Calculated properties

formula	symmetry	system	theory	density of states within about 0.4 eV of the Fermi level [states/eV per atom]
Al₅NiIrRu₃	#99	point defect Pt_Ni, 1/4 substitution	r2SCAN	0.459